Crystal & Symmetry & Case & Method & Electronic DOS in a window of about ±0.4 eV centered on the Fermi energy [states/eV per atom] \\
\hline
Nb2Ir6AlSi3 & I4mm & - & DFT (PBEsol) & 0.455 \\
Cu2GeTe3 & Cm & Nb_Ge defect, 1 in 5 & SOGGA & 0.304 \\